Task: estimate the HSEsol result for ordered Mg0.5Cd0.5Te (P-4m2).
Answer: net magnetic moment 0.0 μB per atom

Q: What does r2SCAN+DMFT at 600 K with a fixed double counting give for Fe3Mn5Si16 (P4/mmm) (double counting: fixed, bands: r2scan, kelvin: 600, wavelength: 5000)?
A: The paramagnet's gap in DMFT's optics is 0.0 eV, the reflectance at 5000 nm by DMFT is 85 % and the solar absorptance of a flat surface by DMFT is 58 %.

Task: estimate the HSE06+D3 result for Cu4Ge2HI4Cl (P-3m1).
Answer: theoretical least direct gap 1.45 eV, theoretical band gap with spin-orbit coupling 1.35 eV, density 5.40 g/cm³ and energy above competing phases 52 meV/atom

Q: What does DFT (r2SCAN) give for Sc2TaCo3 (Cmmm)?
A: The net magnetic moment is 0.4 μB per atom.

Task: estimate the DFT (r2SCAN) result for In2Sc2N (R-3m).
Answer: bulk modulus 91 GPa

Task: estimate the DFT (r2SCAN) result for HfZrAl6 (I4/mmm).
Answer: shear modulus 93 GPa and Young's modulus 219 GPa

Q: What does DFT (r2SCAN) give for La2Pb6Ca7Ge6Si3O34 (P-6) (temperature: 300)?
A: The lattice thermal conductivity along c at 300 K by the Boltzmann equation in r2SCAN is 1.25 W/(m K).

Q: What does r2SCAN+rVV10 give for Ba3SiTe5 (Pnma)?
A: The formation energy is -1.5 eV per atom.

Q: What does r2SCANh give for In4S3 (Cmc21)?
A: The theoretical band gap is 1.2 eV.

Q: What does r2SCAN+U give for V3Cu2AgSr2O12 (C2/c)?
A: The volume is 13 Å³ per atom.

Task: estimate the DFT (r2SCAN) result for Cr3SiB4 (Pmmm).
Answer: net magnetic moment 0.0 μB per atom

Q: What does r2SCAN+rVV10 give for Bi3SrBa3 (R3c)?
A: The formation energy is -1.1 eV per atom.

Q: What does r2SCAN+rVV10 give for InPSe2S2 (P-4)?
A: The net magnetic moment is 0.0 μB per atom.

Task: estimate the G0W0 from r2SCAN result for YKTe4 (P4/nbm) (start: r²SCAN, carriers: electrons).
Answer: electron mass by G0W0, in the lightest direction 0.41 mₑ, electron mass by G0W0, in the heaviest direction 10.94 mₑ, assured density-of-states mass of the electrons by G0W0 3.44 mₑ, complexity factor of the electrons by G0W0 13.6 and assured complexity factor of the electrons by G0W0 13.6

Q: What does r2SCAN+rVV10 give for Ag2CuSbTe4 (I-42m)?
A: The shear modulus is 12 GPa and the Young's modulus is 33 GPa.

Task: estimate the r2SCAN+rVV10 result for AlGe8Sb (Pmn2_1).
Answer: volume 24 Å³ per atom

Task: estimate the r2SCAN+U result for ordered La2NiZr0.5Ti0.5O6 (P-1).
Answer: shear modulus 78 GPa and Young's modulus 203 GPa

Task: estimate the r2SCAN, on the structure from r2SCANh result for Ge5Si (C222_1).
Answer: electronic permittivity in r2SCAN 23.64

Task: estimate the DFT (r2SCAN) result for Re6Sr4O19 (I23).
Answer: net magnetic moment 0.0 μB per atom

Task: estimate the DFT (PBEsol) result for Hf2Sc5N7 (Immm).
Answer: volume 11 Å³ per atom

Task: estimate the Boltzmann equation in PET-MAD, on a structure that the potential relaxed and DFT didn't result for ScK2CsTe3 (C2/m) (temperature: 300).
Answer: mean lattice thermal conductivity at 300 K by the Boltzmann equation in a learned potential 0.30 W/(m K), lattice thermal conductivity in its best direction at 300 K by the Boltzmann equation in a learned potential 0.38 W/(m K), lattice thermal conductivity in its worst direction at 300 K by the Boltzmann equation in a learned potential 0.22 W/(m K), ratio of the best direction's lattice thermal conductivity to the worst's at 300 K by the Boltzmann equation in a learned potential 1.74, mean lattice thermal conductivity with one isotope of each element at 300 K by the Boltzmann equation in a learned potential 0.30 W/(m K) and mean width of the phonons, as a share of their frequency, at 300 K by the Boltzmann equation in a learned potential 6.44 %

Q: What does DD-r2SCANH give for Be9Si3N10 (Pm)?
A: The theoretical band gap is 6.3 eV.

In the lab, Co (P63/mmc) shows a density of 8.9 g/cm³ (hexagonal, 298 K) and a cohesive energy of 4.39 eV per atom (hcp).
Task: estimate the DFT (r2SCAN) result for hcp Co (P63/mmc).
Answer: density 9.21 g/cm³, energy above competing phases 34 meV/atom, cohesive energy 4.70 eV/atom and states at Fermi level 0.79 per eV per atom

Q: What does DFT (r2SCAN) give for SbAs3O6 (P2_1)?
A: The volume is 17 Å³ per atom.

Task: estimate the DFT (r2SCAN) result for a (11-20)-oriented surface of Sn6Zn7K4Sb10 (R3c) (different surface termination) (remark: may be polar).
Answer: surface energy 0.4 J/m²

Q: What does the Boltzmann equation for a metal (on r2SCAN's electron-phonon coupling, with PBEsol's spin-orbit correction) give for Ga4ZnTaHfSi (Pmm2) (spin-orbit: if heavy)?
A: The phonon-limited resistivity at 300 K is 15.71 μΩ cm, the phonon-limited resistivity at 300 K along the best direction in r2SCAN, with any correction for spin-orbit coupling is 10.53 μΩ cm, the ratio of the highest to the lowest resistivity by direction in r2SCAN, with any correction for spin-orbit coupling is 3.89, the mean free path of electrons at 300 K in r2SCAN, with any correction for spin-orbit coupling is 21.1 nm, the Drude lifetime of the electrons at 300 K in r2SCAN, with any correction for spin-orbit coupling is 28.3 fs and the resistivity at 300 K of a square wire 8 nm wide in r2SCAN, with any correction for spin-orbit coupling is 36.4 μΩ cm.

Task: estimate the DFT (r2SCAN) result for AlInZn3O6 (R3m).
Answer: net magnetic moment 0.0 μB per atom

Task: estimate the Boltzmann equation in r2SCAN+rVV10 result for ordered Hg0.75Zn0.25S (Pmn2_1).
Answer: share of the lattice thermal conductivity that is tunnelling between modes at 300 K by the Boltzmann equation in r2SCAN 29.50 %, ratio of the best direction's lattice thermal conductivity to the worst's at 300 K by the Boltzmann equation in r2SCAN 1.14, lattice thermal conductivity in its worst direction at 300 K by the Boltzmann equation in r2SCAN 0.50 W/(m K), mean width of the phonons, as a share of their frequency, at 300 K by the Boltzmann equation in r2SCAN 6.90 % and mean lattice thermal conductivity at 300 K by the Boltzmann equation in r2SCAN 0.54 W/(m K)

Q: What does DFT (PBEsol) give for Nb2Ta13 (P4_2/mnm)?
A: The formation energy is 0.0 eV per atom.

Q: What does r2SCAN+rVV10 give for the (201) surface of (BF3)(PF3) (P213)?
A: The surface energy is 0.1 J/m².

Task: estimate the r2SCAN, intrinsic part, bands filled at 300 K result for Ta7Hf3C6 (R-3m).
Answer: spin Hall conductivity in r2SCAN with the spin along its own flow 67 ħ/e S/cm and spin Hall conductivity in r2SCAN -1116 ħ/e S/cm

Task: estimate the DFT (r2SCAN) result for a (100)-oriented surface of lanthanum gallium garnet (La3Ga5O12) (Ia-3d) (remark: may be polar).
Answer: surface energy 1.7 J/m²